Calculated properties

CaPdAg [Imma] | DFT-r2SCAN | closest Ag–Ag contact distance: 2.74 Å | shortest Pd–Ag bond length: 2.77 Å | shortest Ca–Pd bond length: 3.23 Å
LiAgCu2Cl4 [I-42m] | DFT-r2SCAN | shortest Cu–Cl bond length: 2.33 Å | shortest Li–Cl bond length: 2.36 Å | shortest Ag–Cl bond length: 2.58 Å
ErIr2Si2 [I4/mmm, No. 139] | DFT-r2SCAN | shortest Ir–Si bond length: 2.39 Å | shortest Er–Si bond length: 3.10 Å
SrCaMn2O6 [I-42m] | r²SCAN+U | shortest Mn–O bond length: 1.89 Å | shortest Ca–O bond length: 2.42 Å | shortest Sr–O bond length: 2.52 Å
Mg2PdBi2 [Ibam, No. 72] | DFT-r2SCAN | shortest Mg–Pd bond length: 2.75 Å | shortest Pd–Bi bond length: 2.84 Å
Ca2AgGe2 [P4/mbm, No. 127] | DFT-r2SCAN | closest Ge–Ge contact distance: 2.62 Å | shortest Ag–Ge bond length: 2.81 Å | shortest Ca–Ge bond length: 3.02 Å
Ni25Ge9 [P-3, No. 147] | DFT-r2SCAN | shortest Ni–Ge bond length: 2.32 Å | closest Ni–Ni contact distance: 2.43 Å
TlGeClF6 [P1, No. 1] | DFT-r2SCAN | shortest Ge–F bond length: 1.72 Å | shortest Tl–F bond length: 2.25 Å | shortest Tl–Cl bond length: 2.50 Å
C4H8Cl2GeO2 [C2/c] | r²SCAN+rVV10 | shortest H–C bond length: 1.09 Å | shortest C–O bond length: 1.44 Å | shortest Ge–Cl bond length: 2.30 Å
ZrPd8Cu2 [C2/m, No. 12] | DFT-r2SCAN | shortest Pd–Cu bond length: 2.64 Å | shortest Zr–Pd bond length: 2.72 Å
CsKCaBr4 [I4mm] | r²SCAN+rVV10 | shortest Ca–Br bond length: 2.79 Å | shortest K–Br bond length: 3.32 Å | shortest Cs–Br bond length: 3.41 Å
Na2SrLaF8 [I-4m2] | DFT-r2SCAN | shortest La–F bond length: 2.41 Å | shortest Na–F bond length: 2.45 Å | shortest Sr–F bond length: 2.48 Å